compound, symmetry, theory, computed band gap [eV]
ZnCu3LiSi2S7, Cc, an optimally tuned hybrid with spin-orbit coupling, 2.07
Mg3SeS2, Cc, r2SCANh, 4.31